DFT results

r2SCAN predicts that Cu₂Au (P-3m1) has a volume of 13.8 Å³ per atom.
r2SCAN gives Sr₂NiIrO₆ (I4/m) a volume of 12.1 Å³ per atom.
r²SCAN+rVV10 gives Hg₇Cd₈AuTe₈S₈ (P1) a volume of 29.2 Å³ per atom.
r2SCAN gives Sc5HfN5 (Cm) a volume of 12.6 Å³ per atom.
r²SCAN+rVV10 predicts that K₃Na₂AuP₂ (P6₃/mmc) has a volume of 28.1 Å³ per atom.
r²SCAN+rVV10 gives K₄SnCl₆ (R-3c) a volume of 29.4 Å³ per atom.
r2SCAN predicts that LiRhBi₂ (P-3m1) has a volume of 22.7 Å³ per atom.
r²SCAN+U gives Cu₂₀TaO₁₂(AsO₄)₇ (P1) a volume of 11.7 Å³ per atom.